The reaction Si-O + HBr → Si-Br + H-O of one molecule with one Si-O bond in SiO2 in non-crystalline form (one typical bond, r = 1.61 Å, θ(Si–O–Si) = 158°, nearest neighbors of attacked Si: 4 O, of leaving O: 2 Si) was studied in PBE0-D3(BJ) on r²SCAN+rVV10 geometries (remark: the same calculation in r2SCAN+rVV10 missed its lab check on reaction energies; a learned potential made the glass), where its ΔE_r with respect to the isolated gas molecule and the empty glass host (exothermic if < 0) equals 1.19 eV.

Within r²SCAN+rVV10, single Pb atom on suspended 1H-MoS2 monolayer with a 21.8° 5-7 tilt grain boundary having S-S bonds (remark: not checked against measurements) is found to have an E_b for penetration through the sheet, from the landing site of 2.98 eV.